First-principles data

Formula & Space group & Theory & Volume [Å³ per atom] \\
\hline
NpAgCs$_{2}$I$_{6}$ & #164 & r2SCAN+rVV10 & 42.9 \\